DFT results

[r2SCAN] baddeleyite-type hafnia, V(O)-Al(Hf) complex, charge +1, on the O site with 3 Hf at 2.04 to 2.14 Å, atom: O with 1 Al at 1.91 Å and 2 Hf at 2.04 to 2.07 Å, 1.9 Å from the defect: Bader charge of O (ground state) = -1.40 e, change in the Bader charge of O (from the perfect crystal) = -0.11 e
[r²SCAN on r²SCAN+rVV10 geometries] clean (0001) face of Al2O3 in the alpha phase, surface O atom (bonded to 3 Al, and to Ta of the adsorbate; level with the adsorbate-free surface's top heavy atom; one of 3 alike) beside intact adsorbed TaCl5, 0.73 nm⁻² coverage: Bader charge of O (ground state) = -1.54 e, Bader charge of O (with the core hole, counting its charge) = -0.93 e, range of the initial-state O 1s shifts over the like atoms (highest less lowest) = 0.53 eV
[r²SCAN on r²SCAN+rVV10 geometries] α-cristobalite SiO2(101) with 4.9 Si-CH3 per nm², surface O atom (bonded to 2 Si, and to Al of the adsorbate; 1.5 Å below the adsorbate-free surface's top heavy atom) beside intact adsorbed AlCl3, coverage 0.61 per nm²: Bader charge of O (ground state) = -1.67 e, Bader charge of O (with the core hole, counting its charge) = -0.97 e